DFT results

Compound & Symmetry & Case & Functional & Remark & Result \\
\hline
Ru2Rh3Pt4(100) surface & C2/m & 16.4 Å thick film & optB88-vdW & doubtful: it includes the strain energy of another functional's geometry & surface energy σ 2.96 J m-2 \\
SrPbScBiO6 & R3 & - & DFT-PBEsol & - & crystal density 7.669 g/cm^3; average nearest-neighbor distance ⟨dNN⟩ 2.173 Å; unit cell dimension a 5.838 Å; lattice parameter c 14.19 Å; mean separation ⟨d⟩ between strontium and its 3 closest neighbors 2.517 Å; mean separation ⟨d⟩ between lead and its 3 closest neighbors 2.556 Å \\
CoPd3Zr2Si4 & C222 & - & AM05 & - & calculated energy band gap 0.00 eV \\
LiO2Cl & P4_2/ncm & two-dimensional structure, 2-layer-thick film & rev-vdW-DF2 & - & electron band mass 0.96 mₑ \\